Compound, Symmetry, System, Functional, Remark, on-site force constant of Ba along the softest direction [eV/Å²], Middle eigenvalue of the on-site force-constant matrix of Ba [eV/Å²], on-site force constant of Ba along the stiffest direction [eV/Å²]
ZnInGaO4 (zinc indium gallium oxide), R3m, "barium substituting for indium, modeled as ordered, charge state q = -1", HSE06, its small supercell probably lowers the symmetry, 5.3, 14.6, 14.7